Computed values

DFT (PBEsol) run on Sr3SSe2 [Immm, #71] finished: formation energy = -2.10 eV/atom